Relaxed structures from a DFT study of interstitial H in a stack of amorphous Al2O3 between TiN(001) electrodes with 5.2 more O per nm²

They can include metastable forms and reference structures, such as a clean host or a free molecule. Learned potentials proposed many of the starting structures, and made any amorphous part.

A periodic cell (Al68HN65O114Ti65), relaxed in r2SCAN:
313
Lattice="10.79 0 0 0 10.79 0 0.1492 -0.0123 27.499" pbc="T T T"
Ti 8.829 4.15 0.01
N 0.975 0.533 0.139
N 5.154 1.311 0.147
N 9.314 2.168 0.131
N 2.672 2.972 0.143
N 6.807 3.813 0.136
N 0.173 4.601 0.104
Ti 2.316 5.019 0.069
N 4.329 5.455 0.092
N 8.487 6.344 0.112
Ti 10.626 6.842 0.084
Ti 8.066 8.475 0.066
N 7.633 10.455 0.139
N 1.838 7.15 0.237
N 5.948 7.948 0.189
N 10.126 8.834 0.187
N 3.498 9.608 0.204
N 8.882 4.224 2.133
N 9.715 0.093 2.207
Ti 0.985 0.526 2.229
N 3.079 0.907 2.208
Ti 5.155 1.335 2.205
N 7.224 1.738 2.198
Ti 9.306 2.124 2.214
N 0.591 2.566 2.184
Ti 2.695 2.962 2.222
N 4.738 3.39 2.223
Ti 6.778 3.787 2.21
Ti 0.184 4.599 2.196
N 2.254 5.047 2.181
Ti 4.337 5.453 2.235
N 6.395 5.885 2.158
Ti 8.46 6.315 2.191
N 10.551 6.725 2.188
N 3.908 7.543 2.223
Ti 5.939 7.968 2.217
N 8.05 8.393 2.171
N 1.421 9.228 2.231
Ti 3.496 9.633 2.236
N 5.564 10.043 2.204
Ti 7.637 10.476 2.229
Ti 1.87 7.151 2.255
Ti 10.136 8.852 2.262
Ti 9.717 0.086 4.345
N 1.003 0.496 4.324
N 5.157 1.319 4.323
Ti 7.23 1.739 4.341
N 9.304 2.151 4.319
N 2.666 2.979 4.325
N 6.812 3.809 4.324
Ti 8.885 4.227 4.314
N 0.173 4.642 4.312
Ti 2.248 5.054 4.307
N 4.327 5.465 4.338
Ti 6.403 5.876 4.313
N 8.473 6.303 4.312
Ti 10.542 6.714 4.302
N 1.834 7.13 4.338
N 5.985 7.961 4.327
Ti 8.055 8.377 4.292
N 3.497 9.621 4.329
Ti 5.568 10.039 4.343
N 7.645 10.455 4.333
Ti 3.085 0.902 4.351
Ti 0.587 2.57 4.352
Ti 4.749 3.389 4.36
Ti 3.913 7.547 4.364
N 10.132 8.798 4.352
Ti 1.42 9.208 4.359
Ti 1.005 0.494 6.426
Ti 5.161 1.309 6.426
Ti 9.313 2.125 6.426
Ti 2.663 2.983 6.424
Ti 6.819 3.813 6.444
Ti 0.171 4.65 6.411
Ti 8.493 6.335 6.419
Ti 1.802 7.109 6.434
Ti 6.028 7.964 6.42
Ti 3.514 9.617 6.409
Ti 7.657 10.429 6.436
N 9.726 0.072 6.49
N 3.082 0.9 6.484
N 7.237 1.727 6.477
N 0.589 2.572 6.486
N 4.741 3.39 6.492
N 8.893 4.226 6.476
N 2.244 5.051 6.473
Ti 4.318 5.468 6.45
N 6.409 5.885 6.468
N 10.539 6.718 6.456
N 3.921 7.542 6.483
N 8.065 8.378 6.452
Ti 10.103 8.794 6.458
N 1.42 9.202 6.488
N 5.578 10.029 6.473
N 1.036 0.493 8.488
N 5.145 1.313 8.493
N 9.326 2.123 8.503
N 2.666 2.967 8.508
N 6.826 3.798 8.502
N 4.331 5.474 8.517
N 8.458 6.313 8.499
N 1.826 7.115 8.452
N 6.015 7.952 8.504
N 3.497 9.606 8.513
N 7.657 10.459 8.525
Ti 8.906 4.215 8.647
N 0.159 4.659 8.554
Ti 3.941 7.565 8.627
N 10.121 8.814 8.559
Ti 1.497 9.187 8.609
Ti 3.069 0.882 8.691
Ti 7.253 1.673 8.687
Ti 0.61 2.561 8.674
Ti 4.69 3.325 8.653
Ti 2.192 5.084 8.741
Ti 6.477 5.926 8.681
Ti 5.549 10.028 8.745
Ti 9.783 0.102 8.794
Ti 10.485 6.71 8.844
Ti 7.994 8.427 8.959
O 7.183 1.93 10.483
O 4.855 3.599 10.515
O 2.507 5.182 10.514
O 6.293 5.59 10.494
O 3.92 7.316 10.511
O 1.435 8.946 10.504
O 5.512 9.947 10.537
O 3.104 0.919 10.607
O 0.567 2.595 10.596
O 8.657 4.125 10.55
O 10.35 7.049 10.55
O 10.058 10.64 10.575
O 7.923 8.609 10.722
Al 6.775 3.78 10.828
Al 4.415 5.53 10.755
Al 10.438 8.817 10.885
Al 10.019 3.463 11.491
Al 2.631 8.097 11.507
Al 1.983 1.917 11.646
Al 4.375 0.152 11.727
Al 6.889 9.618 11.951
Al 7.289 1.484 12.257
O 2.669 3.403 12.253
Al 1.901 5.022 12.281
O 3.553 9.393 12.304
O 9.143 2.223 12.44
O 8.248 10.717 12.41
Al 10.035 0.208 12.469
O 5.967 0.304 12.528
O 6.394 3.116 12.514
O 0.153 4.578 12.458
O 4.48 5.264 12.505
O 1.967 6.825 12.529
O 10.415 9.193 12.59
O 1.001 0.934 12.713
Al 4.491 3.345 12.688
O 4.011 1.505 12.925
H 8.48 7.255 13.037
O 6.026 8.579 13.246
O 8.536 7.842 13.8
Al 4.344 8.784 13.759
Al 10.373 8.354 14.14
Al 9.276 2.494 14.215
O 10.009 0.609 14.308
O 8.917 4.285 14.305
Al 10.763 4.679 14.344
O 1.911 4.983 14.296
Al 4.804 5.664 14.272
O 10.671 6.567 14.436
Al 1.933 6.884 14.43
O 3.815 7.205 14.38
O 1.438 8.643 14.414
Al 0.96 1.303 14.515
O 4.411 3.893 14.496
O 0.158 2.881 14.614
O 6.512 6.163 14.562
Al 4.019 1.074 14.658
Al 6.971 8.035 14.666
O 2.57 2.035 14.894
O 3.811 10.084 14.882
O 7.956 1.637 15.016
Al 2.797 3.727 15.245
Al 7.793 5.173 15.301
O 7.34 9.763 15.379
Al 8.813 10.728 15.432
Al 2.248 9.558 15.641
O 9.845 9.123 15.683
O 1.333 0.213 15.907
O 5.171 1.498 15.933
Al 6.712 2.299 15.989
O 1.508 6.848 16.204
O 6.934 3.999 16.284
Al 10.518 6.474 16.28
O 6.037 8.018 16.282
O 10.684 4.737 16.356
O 8.664 6.341 16.35
O 4.331 5.562 16.52
O 2.33 3.713 16.998
Al 6.898 9.414 17.059
Al 5.411 6.69 17.209
O 2.775 8.837 17.193
O 8.852 0.121 17.278
Al 0.594 3.654 17.504
Al 9.793 9.256 17.474
O 10.783 1.982 17.561
Al 1.305 0.716 17.656
O 6.924 1.919 17.743
O 3.262 0.885 17.832
Al 5.056 1.46 17.837
Al 1.706 7.442 17.815
O 10.518 7.493 17.847
Al 3.576 4.699 17.888
Al 8.248 6.75 18.024
O 8.142 8.526 17.982
O 0.538 9.914 18.039
O 5.643 10.216 18.07
O 4.836 3.354 18.178
Al 6.837 3.856 18.156
O 6.704 5.882 18.16
Al 4.102 9.257 18.23
Al 8.992 1.694 18.285
O 8.696 3.546 18.375
O 2.324 5.898 18.498
O 4.661 7.595 18.535
O 0.357 3.975 19.317
O 9.176 6.173 19.474
O 1.444 0.743 19.562
Al 3.176 1.036 19.632
O 1.429 7.876 19.63
Al 9.436 4.416 19.696
O 4.999 1.292 19.765
O 4.294 5.281 19.801
Al 0.925 9.809 19.793
O 3.691 9.918 19.828
O 6.596 3.798 19.91
Al 10.437 7.44 19.896
O 9.188 1.247 20.044
Al 5.248 6.894 20.125
O 9.983 9.22 20.092
O 3.038 2.79 20.186
Al 4.828 3.372 20.151
Al 2.734 6.3 20.177
Al 5.627 10.319 20.235
O 6.185 8.522 20.382
Al 1.504 3.493 20.625
Al 8.815 10.345 21.012
O 3.726 7.473 21.111
O 7.084 0.164 21.175
O 1.838 5.156 21.207
O 8.896 3.905 21.321
O 6.525 6.204 21.284
O 1.643 9.793 21.433
Al 6.889 4.391 21.539
Al 9.624 2.131 21.649
O 10.633 6.87 21.64
Al 3.368 9.182 21.621
Al 6.953 7.86 21.817
O 0.543 2.679 21.853
O 5.327 3.468 21.932
O 4.88 10.104 21.931
O 8.471 8.703 22.037
O 9.871 0.336 22.258
Al 0.922 5.775 22.541
Al 6.021 0.405 22.683
Al 0.643 10.46 22.742
Al 9.733 7.802 22.868
O 7.278 4.635 23.285
O 4.71 1.377 23.438
O 9.025 2.457 23.398
O 1.617 0.926 23.527
Al 4.491 3.327 23.542
O 2.75 3.516 23.454
O 6.407 7.743 23.518
O 0.21 8.881 23.5
O 3.023 9.44 23.478
Al 1.232 2.718 23.614
Al 9.005 4.328 23.638
O 0.135 4.573 23.611
O 1.994 6.729 23.578
O 9.013 6.446 23.724
O 4.677 5.29 23.803
O 7.327 10.636 23.796
Al 3.29 0.383 23.985
Al 6.276 5.955 23.973
Al 1.808 8.38 24.214
Al 8.53 1.076 24.43
Al 3.238 5.871 24.564
Al 6.956 9.053 24.634
O 0.689 2.872 25.437
O 4.874 3.309 25.403
O 9.72 0.251 25.451
O 9.199 4.521 25.523
Al 0.337 4.756 25.502
Al 8.752 6.474 25.514
O 3.788 7.292 25.519
O 7.455 1.812 25.609
O 6.909 6.015 25.618
O 8.236 8.292 25.612
O 5.676 9.716 25.615
O 3.249 0.755 25.671
O 2.141 5.086 25.694
O 10.632 6.551 25.752
O 1.575 9.089 25.752
Ti 4.896 3.353 27.109
Ti 9.864 0.094 27.205
Ti 7.342 1.71 27.333
Ti 0.754 2.505 27.266
Ti 3.998 7.533 27.261
Ti 5.659 9.991 27.35
Ti 3.243 0.898 27.379
Ti 6.485 5.895 27.465
Ti 1.568 9.249 27.463

A periodic cell (Al68HN65O114Ti65), relaxed in HSE06:
313
Lattice="10.79 0 0 0 10.79 0 0.1492 -0.0123 27.499" pbc="T T T"
Ti 8.832 4.137 0.06
N 0.178 4.598 0.136
Ti 2.313 5.013 0.086
N 4.328 5.445 0.125
N 8.485 6.346 0.144
Ti 10.627 6.845 0.108
Ti 8.053 8.473 0.083
N 0.979 0.528 0.159
N 5.152 1.307 0.174
N 9.307 2.165 0.155
N 2.674 2.973 0.167
N 6.81 3.811 0.164
N 5.952 7.94 0.215
N 10.123 8.819 0.215
N 3.494 9.61 0.225
N 7.632 10.442 0.17
N 1.826 7.146 0.266
N 8.886 4.221 2.142
N 9.713 0.093 2.199
Ti 0.979 0.534 2.246
N 3.08 0.9 2.216
Ti 5.16 1.351 2.218
N 7.221 1.735 2.209
Ti 9.286 2.078 2.243
N 0.588 2.558 2.186
Ti 2.723 2.962 2.241
N 4.742 3.385 2.214
Ti 6.739 3.804 2.232
Ti 0.225 4.571 2.225
N 2.253 5.042 2.181
N 6.393 5.883 2.166
Ti 8.485 6.362 2.221
N 10.556 6.721 2.197
N 3.903 7.538 2.234
Ti 5.967 7.946 2.239
N 8.045 8.389 2.171
N 1.421 9.226 2.242
N 5.559 10.034 2.214
Ti 7.643 10.436 2.246
Ti 4.306 5.422 2.259
Ti 1.845 7.137 2.275
Ti 10.107 8.876 2.277
Ti 3.5 9.64 2.257
Ti 9.741 0.103 4.343
N 1.002 0.49 4.318
N 5.155 1.311 4.316
Ti 7.26 1.759 4.338
N 9.307 2.147 4.311
Ti 0.553 2.589 4.347
N 2.659 2.973 4.322
N 6.811 3.799 4.318
Ti 8.874 4.21 4.311
N 0.171 4.645 4.307
Ti 2.241 5.082 4.302
N 4.332 5.464 4.34
Ti 6.419 5.854 4.315
N 8.466 6.298 4.312
Ti 10.523 6.683 4.304
N 1.835 7.125 4.338
N 5.981 7.959 4.328
Ti 8.026 8.366 4.285
N 10.134 8.789 4.348
N 3.495 9.618 4.314
Ti 5.515 10.044 4.344
N 7.643 10.458 4.334
Ti 3.066 0.847 4.351
Ti 4.773 3.363 4.359
Ti 3.922 7.594 4.357
Ti 1.475 9.184 4.356
Ti 0.995 0.504 6.4
Ti 5.163 1.338 6.401
Ti 9.297 2.086 6.387
Ti 2.689 2.994 6.406
Ti 6.778 3.83 6.413
Ti 0.204 4.627 6.377
Ti 4.287 5.431 6.436
Ti 8.512 6.37 6.391
N 10.54 6.713 6.446
Ti 1.776 7.09 6.408
Ti 6.053 7.947 6.397
Ti 10.079 8.814 6.442
Ti 3.516 9.623 6.371
Ti 7.668 10.393 6.421
N 9.727 0.073 6.483
N 3.082 0.896 6.474
N 7.234 1.722 6.461
N 0.587 2.564 6.476
N 4.741 3.385 6.488
N 8.895 4.22 6.455
N 2.233 5.049 6.466
N 6.41 5.883 6.455
N 3.922 7.538 6.465
N 8.062 8.373 6.452
N 1.42 9.201 6.473
N 5.578 10.025 6.455
N 1.822 7.111 8.417
N 1.032 0.489 8.457
N 5.139 1.321 8.459
N 9.327 2.107 8.477
N 2.672 2.966 8.468
N 6.818 3.797 8.464
N 0.166 4.66 8.523
N 4.318 5.468 8.48
N 8.452 6.319 8.467
N 6.015 7.945 8.468
N 10.118 8.819 8.518
N 3.494 9.604 8.487
N 7.657 10.457 8.489
Ti 7.281 1.676 8.644
Ti 0.58 2.583 8.647
Ti 4.683 3.29 8.629
Ti 8.913 4.198 8.61
Ti 6.493 5.902 8.637
Ti 3.954 7.585 8.592
Ti 1.523 9.162 8.571
Ti 3.05 0.852 8.66
Ti 2.181 5.101 8.717
Ti 5.515 10.039 8.711
Ti 9.819 0.101 8.77
Ti 10.462 6.701 8.803
Ti 7.966 8.441 8.934
O 7.189 1.934 10.428
O 6.29 5.58 10.438
O 4.847 3.593 10.458
O 8.663 4.121 10.503
O 2.491 5.182 10.477
O 10.339 7.064 10.495
O 3.923 7.308 10.463
O 1.459 8.931 10.467
O 5.484 9.956 10.49
O 10.073 10.622 10.544
O 3.091 0.923 10.578
O 0.556 2.602 10.561
Al 4.411 5.518 10.69
O 7.865 8.614 10.673
Al 6.77 3.777 10.772
Al 10.48 8.816 10.862
Al 10.01 3.466 11.471
Al 2.651 8.082 11.476
Al 1.969 1.923 11.614
Al 4.365 0.157 11.698
Al 6.876 9.63 11.917
Al 7.29 1.491 12.198
O 2.672 3.403 12.22
Al 1.901 5.019 12.259
O 3.561 9.385 12.279
O 9.123 2.237 12.423
O 0.153 4.572 12.443
O 4.489 5.26 12.444
O 8.245 10.723 12.363
Al 10.03 0.199 12.451
O 5.967 0.318 12.467
O 6.383 3.115 12.455
O 1.977 6.821 12.508
O 10.421 9.187 12.569
O 0.987 0.951 12.693
Al 4.488 3.343 12.662
O 4.012 1.502 12.916
H 8.487 7.252 13.057
O 6.031 8.604 13.245
Al 4.342 8.793 13.742
O 8.542 7.856 13.801
Al 10.379 8.362 14.134
Al 9.263 2.496 14.199
Al 4.826 5.68 14.189
O 10.002 0.604 14.288
O 8.916 4.29 14.301
Al 10.763 4.675 14.333
O 1.908 4.984 14.28
O 3.826 7.201 14.347
O 10.678 6.571 14.427
Al 1.935 6.882 14.415
O 1.446 8.643 14.407
Al 0.957 1.313 14.499
O 4.413 3.926 14.46
O 6.524 6.165 14.536
O 0.141 2.879 14.603
Al 4.007 1.084 14.651
Al 6.976 8.047 14.663
O 2.567 2.061 14.878
O 3.804 10.09 14.866
O 7.966 1.641 15.034
Al 2.814 3.752 15.241
Al 7.794 5.173 15.302
O 7.349 9.765 15.397
Al 8.819 10.738 15.441
Al 2.251 9.557 15.64
O 9.855 9.136 15.677
O 1.347 0.224 15.897
O 5.16 1.517 15.925
Al 6.713 2.297 16
O 1.514 6.86 16.197
O 6.942 3.997 16.288
O 8.676 6.339 16.342
Al 10.528 6.473 16.269
O 6.051 8.001 16.28
O 10.696 4.737 16.354
O 4.334 5.56 16.548
O 2.34 3.727 16.994
Al 6.893 9.397 17.065
Al 5.428 6.676 17.219
O 2.784 8.842 17.199
O 8.878 0.136 17.285
Al 0.61 3.661 17.507
Al 9.799 9.257 17.466
O 10.811 1.986 17.575
Al 1.322 0.711 17.655
O 6.896 1.925 17.748
O 3.264 0.897 17.836
Al 5.049 1.475 17.842
Al 1.7 7.449 17.814
O 10.517 7.493 17.837
Al 3.575 4.709 17.899
Al 8.274 6.748 18.018
O 8.153 8.526 17.979
O 0.543 9.911 18.038
O 5.644 10.204 18.071
O 4.824 3.362 18.203
Al 6.839 3.847 18.166
O 6.732 5.875 18.155
Al 4.112 9.248 18.243
Al 9.044 1.687 18.304
O 8.7 3.522 18.391
O 2.32 5.908 18.506
O 4.682 7.592 18.545
O 0.362 3.971 19.326
O 9.196 6.168 19.475
O 1.454 0.733 19.559
Al 3.18 1.04 19.634
O 1.418 7.878 19.633
Al 9.438 4.406 19.705
O 4.997 1.288 19.771
O 4.285 5.293 19.823
Al 0.925 9.809 19.795
O 3.695 9.919 19.835
O 6.588 3.813 19.923
Al 10.436 7.444 19.917
O 9.197 1.24 20.066
O 9.985 9.222 20.108
O 3.035 2.789 20.207
Al 4.821 3.391 20.166
Al 2.725 6.305 20.185
Al 5.235 6.907 20.15
Al 5.619 10.327 20.256
O 6.17 8.531 20.415
Al 1.502 3.498 20.642
Al 8.818 10.35 21.034
O 3.709 7.484 21.119
O 7.081 0.16 21.203
O 1.83 5.164 21.223
O 8.892 3.892 21.323
O 6.515 6.217 21.304
O 1.641 9.802 21.438
Al 6.886 4.402 21.553
Al 3.36 9.194 21.628
Al 9.623 2.137 21.674
O 10.636 6.871 21.665
Al 6.948 7.867 21.841
O 0.543 2.69 21.877
O 4.864 10.121 21.949
O 5.324 3.482 21.953
O 8.473 8.699 22.052
O 9.874 0.342 22.279
Al 0.927 5.779 22.571
Al 6.017 0.402 22.707
Al 0.65 10.467 22.75
Al 9.734 7.804 22.889
O 7.29 4.651 23.298
O 9.02 2.459 23.428
O 1.616 0.937 23.545
O 4.713 1.383 23.465
O 2.751 3.522 23.485
O 6.418 7.747 23.547
O 0.21 8.89 23.511
O 3.007 9.455 23.491
Al 1.232 2.729 23.642
Al 4.489 3.336 23.567
O 0.136 4.576 23.642
O 1.997 6.733 23.614
Al 9.006 4.327 23.684
O 4.683 5.293 23.846
O 9.024 6.456 23.762
O 7.321 10.639 23.827
Al 3.285 0.396 24.007
Al 6.285 5.959 24.003
Al 1.799 8.391 24.232
Al 8.525 1.08 24.468
Al 3.244 5.881 24.607
Al 6.958 9.055 24.669
O 4.87 3.31 25.446
O 9.707 0.258 25.5
O 0.688 2.876 25.475
Al 0.335 4.753 25.535
Al 8.755 6.467 25.55
O 9.201 4.522 25.561
O 3.801 7.28 25.58
O 3.247 0.75 25.699
O 7.456 1.806 25.657
O 2.142 5.088 25.728
O 6.911 6.009 25.653
O 8.232 8.289 25.651
O 5.69 9.712 25.663
O 10.632 6.545 25.795
O 1.574 9.069 25.784
Ti 4.902 3.347 27.137
Ti 9.87 0.108 27.24
Ti 0.742 2.51 27.299
Ti 4.001 7.525 27.312
Ti 3.233 0.89 27.396
Ti 7.352 1.706 27.367
Ti 5.647 9.982 27.385
Ti 6.485 5.895 27.491
Ti 1.581 9.244 27.484

A periodic cell (Al68HN65O114Ti65), relaxed in HSE06:
313
Lattice="10.79 0 0 0 10.79 0 0.1492 -0.0123 27.499" pbc="T T T"
Ti 6.335 5.927 0.01
Ti 8.833 4.132 0.072
N 0.171 4.607 0.143
Ti 2.3 5.027 0.107
N 4.321 5.455 0.134
Ti 10.618 6.837 0.133
Ti 8.062 8.488 0.101
N 0.971 0.537 0.164
N 5.146 1.317 0.181
N 9.302 2.178 0.161
N 2.67 2.979 0.177
N 6.808 3.822 0.177
N 8.474 6.356 0.156
N 5.938 7.946 0.227
N 10.113 8.826 0.22
N 3.482 9.62 0.232
N 7.626 10.452 0.178
N 1.822 7.153 0.273
N 9.702 0.101 2.193
N 3.072 0.917 2.226
Ti 5.169 1.366 2.236
N 7.214 1.741 2.214
N 0.581 2.576 2.199
N 4.729 3.391 2.229
Ti 6.736 3.817 2.244
N 8.874 4.236 2.152
Ti 0.185 4.585 2.246
N 2.247 5.049 2.204
N 6.383 5.897 2.171
Ti 8.428 6.348 2.235
N 10.542 6.73 2.213
N 3.893 7.549 2.234
N 8.037 8.397 2.195
N 1.414 9.238 2.228
N 5.551 10.042 2.233
Ti 0.945 0.529 2.253
Ti 9.274 2.098 2.256
Ti 2.717 2.958 2.258
Ti 4.342 5.433 2.274
Ti 1.885 7.164 2.288
Ti 5.896 7.946 2.257
Ti 10.155 8.896 2.288
Ti 3.448 9.661 2.268
Ti 7.665 10.464 2.265
Ti 9.703 0.117 4.335
N 0.997 0.503 4.336
N 5.14 1.327 4.325
N 9.297 2.162 4.327
N 2.649 2.988 4.332
N 6.804 3.812 4.338
Ti 8.922 4.237 4.321
N 0.165 4.653 4.323
Ti 2.186 5.085 4.324
Ti 6.419 5.886 4.321
N 8.461 6.31 4.324
Ti 10.511 6.676 4.308
N 5.978 7.97 4.334
Ti 8.017 8.394 4.319
Ti 1.427 9.191 4.34
N 3.479 9.622 4.338
N 7.631 10.471 4.341
Ti 3.093 0.873 4.364
Ti 7.202 1.738 4.35
Ti 0.59 2.623 4.357
Ti 4.71 3.371 4.383
N 4.311 5.478 4.357
N 1.815 7.144 4.353
Ti 3.918 7.595 4.379
N 10.115 8.803 4.351
Ti 5.537 10.059 4.354
Ti 0.942 0.466 6.425
Ti 5.177 1.351 6.406
Ti 9.286 2.11 6.412
Ti 2.674 2.986 6.411
Ti 6.773 3.853 6.444
Ti 0.164 4.671 6.389
Ti 8.472 6.37 6.405
N 10.526 6.729 6.444
Ti 1.79 7.151 6.44
Ti 5.97 7.942 6.401
Ti 3.431 9.635 6.402
Ti 7.703 10.425 6.411
N 9.71 0.082 6.474
N 3.064 0.909 6.482
N 7.227 1.732 6.474
N 0.577 2.58 6.484
N 4.725 3.393 6.507
N 8.887 4.241 6.471
N 2.221 5.063 6.484
Ti 4.316 5.451 6.463
N 6.4 5.906 6.48
N 3.896 7.556 6.496
N 8.044 8.393 6.49
Ti 10.139 8.828 6.451
N 1.402 9.214 6.476
N 5.56 10.038 6.461
N 1.022 0.497 8.47
N 5.131 1.326 8.467
N 9.314 2.152 8.457
N 2.653 2.972 8.486
N 6.819 3.81 8.479
N 0.141 4.684 8.544
N 4.317 5.483 8.503
N 8.446 6.345 8.48
N 1.779 7.135 8.456
N 5.997 7.964 8.486
N 10.102 8.816 8.507
N 3.473 9.616 8.483
N 7.653 10.466 8.508
Ti 3.054 0.852 8.649
Ti 7.244 1.676 8.64
Ti 0.605 2.594 8.647
Ti 4.642 3.301 8.621
Ti 8.936 4.21 8.62
Ti 3.946 7.62 8.613
Ti 2.135 5.117 8.709
Ti 6.492 5.944 8.663
Ti 5.538 10.047 8.689
Ti 7.983 8.469 8.789
Ti 1.416 9.162 8.798
Ti 9.79 0.11 8.874
Ti 10.425 6.758 8.911
O 7.187 1.925 10.43
O 6.294 5.585 10.448
O 4.838 3.588 10.475
O 8.665 4.123 10.515
O 2.477 5.194 10.48
O 3.937 7.31 10.482
O 1.566 8.968 10.504
O 5.511 9.973 10.498
O 10.016 0.143 10.552
O 3.105 0.928 10.574
O 0.574 2.64 10.57
O 10.159 6.926 10.641
Al 4.401 5.514 10.659
O 7.898 8.568 10.747
Al 6.771 3.771 10.752
Al 10.012 3.464 11.474
Al 2.681 8.085 11.512
Al 1.971 1.921 11.592
Al 4.371 0.166 11.69
Al 9.275 8.003 11.716
Al 6.82 9.664 11.861
Al 7.313 1.492 12.195
O 2.659 3.399 12.233
Al 1.905 5.016 12.233
O 3.608 9.387 12.311
Al 10.063 0.144 12.379
O 9.121 2.238 12.432
O 6.397 3.118 12.45
O 4.482 5.252 12.418
O 8.247 10.681 12.363
O 5.969 0.334 12.501
O 0.157 4.572 12.473
O 2.011 6.812 12.55
Al 4.495 3.336 12.602
O 10.346 9.102 12.614
O 1.03 0.909 12.679
O 4.018 1.515 12.892
O 6.078 8.578 13.194
O 8.464 7.468 13.311
H 9.12 6.848 13.701
Al 4.417 8.797 13.751
Al 4.876 5.633 14.129
O 10.058 0.552 14.248
Al 9.308 2.456 14.189
Al 10.737 8.497 14.209
O 8.966 4.256 14.32
O 1.922 4.987 14.319
O 3.923 7.177 14.346
O 4.434 3.906 14.432
Al 10.812 4.638 14.352
O 10.626 6.656 14.387
Al 2.094 6.855 14.425
O 1.685 8.673 14.391
Al 1.012 1.288 14.473
O 6.562 6.081 14.504
Al 7.047 7.911 14.524
Al 4.079 1.108 14.62
O 0.182 2.843 14.614
O 2.613 2.041 14.891
O 3.93 10.108 14.888
O 8.015 1.586 15.025
Al 2.858 3.737 15.251
Al 7.809 5.102 15.3
O 7.479 9.611 15.283
Al 8.87 10.691 15.387
O 9.944 9.086 15.655
Al 2.406 9.602 15.683
O 1.385 0.194 15.88
O 5.216 1.512 15.914
Al 6.776 2.249 16.002
Al 10.522 6.505 16.227
O 1.502 6.912 16.152
O 6.07 7.935 16.173
O 6.965 3.945 16.281
O 10.723 4.765 16.328
O 8.67 6.355 16.261
O 4.34 5.525 16.546
Al 6.9 9.324 16.946
O 2.35 3.715 16.999
O 8.907 0.096 17.225
Al 5.461 6.642 17.171
O 2.838 8.815 17.214
O 10.811 1.973 17.549
Al 0.611 3.652 17.487
Al 9.807 9.241 17.464
Al 1.327 0.703 17.64
O 3.283 0.881 17.811
Al 5.093 1.414 17.82
O 6.967 1.884 17.752
Al 1.694 7.455 17.798
O 10.504 7.473 17.808
Al 3.597 4.69 17.91
O 8.15 8.5 17.92
O 5.657 10.194 17.916
Al 8.305 6.728 17.977
O 0.569 9.883 18.014
O 6.775 5.833 18.093
O 4.862 3.329 18.192
Al 6.853 3.835 18.16
Al 4.18 9.223 18.241
Al 9.008 1.666 18.275
O 8.719 3.522 18.367
O 2.34 5.924 18.473
O 4.773 7.576 18.516
O 0.38 3.961 19.307
O 1.474 0.714 19.534
O 9.207 6.153 19.454
Al 3.203 1.024 19.605
O 1.404 7.863 19.619
O 5.03 1.25 19.745
Al 9.453 4.389 19.692
O 4.288 5.279 19.794
Al 0.925 9.796 19.78
O 3.748 9.902 19.826
O 6.602 3.806 19.916
Al 10.43 7.43 19.932
O 9.186 1.219 20.04
Al 5.245 6.905 20.143
O 9.977 9.212 20.069
O 3.056 2.769 20.19
Al 4.841 3.378 20.156
Al 2.722 6.297 20.164
Al 5.623 10.325 20.324
O 6.176 8.543 20.428
Al 1.517 3.482 20.632
Al 8.822 10.344 21.028
O 3.713 7.478 21.088
O 7.085 0.164 21.241
O 1.832 5.157 21.203
O 8.894 3.872 21.301
O 6.527 6.215 21.28
O 1.652 9.792 21.416
Al 6.9 4.395 21.548
Al 3.363 9.184 21.637
Al 9.627 2.127 21.665
O 10.636 6.86 21.668
Al 6.962 7.86 21.845
O 0.547 2.687 21.865
O 5.329 3.48 21.945
O 8.491 8.69 22.036
O 4.86 10.122 21.983
O 9.9 0.333 22.246
Al 0.935 5.763 22.567
Al 0.668 10.458 22.744
Al 6.023 0.4 22.751
Al 9.741 7.797 22.899
O 7.298 4.654 23.29
O 9.021 2.448 23.425
O 1.621 0.939 23.535
O 4.713 1.389 23.477
O 2.748 3.531 23.47
O 6.426 7.744 23.546
O 0.222 8.883 23.503
O 2.994 9.453 23.489
Al 1.23 2.732 23.648
Al 4.488 3.342 23.568
O 0.133 4.57 23.641
O 2.002 6.724 23.606
Al 9.007 4.317 23.709
O 4.686 5.298 23.839
O 9.021 6.46 23.773
O 7.331 10.631 23.851
Al 3.282 0.395 24.02
Al 6.29 5.955 24.015
Al 1.804 8.378 24.248
Al 8.519 1.087 24.496
Al 3.245 5.875 24.614
Al 6.953 9.048 24.693
O 4.855 3.324 25.449
O 9.706 0.266 25.512
O 0.692 2.882 25.479
Al 0.336 4.759 25.547
O 9.199 4.521 25.567
Al 8.754 6.473 25.565
O 3.783 7.29 25.573
O 3.24 0.757 25.706
O 7.441 1.821 25.663
O 2.14 5.092 25.736
O 6.91 6.013 25.659
O 8.23 8.29 25.667
O 5.682 9.711 25.675
O 10.628 6.547 25.806
O 1.564 9.079 25.785
Ti 4.885 3.36 27.144
Ti 9.857 0.12 27.258
Ti 0.752 2.523 27.312
Ti 3.987 7.532 27.311
Ti 3.235 0.899 27.407
Ti 7.332 1.706 27.38
Ti 5.645 9.984 27.405
Ti 1.567 9.253 27.488
